Simulation summary

1. half-monolayer (2×1) phase of O in triply coordinated sites on Mo(110), surface Mo atom (bonded to 2 O and 10 Mo, and to F of the adsorbate; 1.1 Å below the adsorbate-free surface's top heavy atom; one of 2 alike) beside reacted F2 (split into 2 × F (on Mo)), coverage 0.89 per nm²: r²SCAN on r²SCAN+rVV10 geometries (remark: other products may be lower) Bader atomic charge q(Mo) in the electronic ground state 0.77 e, QTAIM charge of Mo in the presence of the core hole, including the hole's charge 0.31 e